First-principles data

Q: What does r²SCAN+rVV10 give for the reaction [C6H14Si]H* + RuO4 → [C6H14Si]ORuO2(OH)* at a full inhibitor layer of butyl(dimethylamino)dimethylsilane (bound by SiMe2(nBu)(NMe2) + H* → SiC6H15* + C2H7N; 0.7 per nm²) on methylated amorphous SiO2 (a model of SiOCH), with 2.8 Si-CH3 and 1.4 OH per nm² (1.45 nm² cell) (remark: not checked against measurements; one patch of a glass that a learned potential made; the slab may have a lower form)?
A: The E_TS relative to the separated reactants is 0.60 eV, the transition-state energy relative to the adsorbed state is 1.12 eV and the energy change of reaction from isolated reactants to adsorbed products is -1.30 eV.